{"formula": "bare RuAl (110) substrate", "case": "surface Ru atom (bonded to 6 Al and 4 Ru, and to Cl and Nb of the adsorbate; 0.2 Å above the adsorbate-free surface's top heavy atom) beside reacted NbCl5 (split into Cl3Nb (on Al and Ru) and 2 × Cl (on Al and Ru)), coverage = 1.00/nm2", "xc": "PBEsol ΔSCF on r²SCAN+rVV10 geometries", "remark": "its lab check passed, but had no case like this; other products may be lower", "core-level Ru 3d5/2 binding-energy shift (relative to the substrate's own line) [eV]": 0.34}
{"formula": "bare (-111) surface of monoclinic HfO2", "case": "Ru atom (bonded to 10 C) of intact adsorbed Ru(EtCp)2, coverage = 0.76/nm2", "xc": "HSE06 ΔSCF on r²SCAN+rVV10 geometries", "remark": "not checked against measurements; less sure for a transition metal in a compound", "core-level Ru 3d5/2 binding-energy shift (relative to Ru bonded to 10 C in gaseous Ru(EtCp)2) [eV]": 0.13}